Computed values

corundum (Al2O3), (Ge_Al–Ca_Al) defect complex, charge +1, spin 1/2, about C1 symmetry, nucleus: Ca with 6 O at 2.06 to 2.37 Å, part of the defect, 4.08 Å from the atom with the most spin; r²SCAN on HSE06 geometries; calcium-43 NQCC: -5.32 MHz; site spin magnetisation (Voronoi-cell integration): 0.015 electrons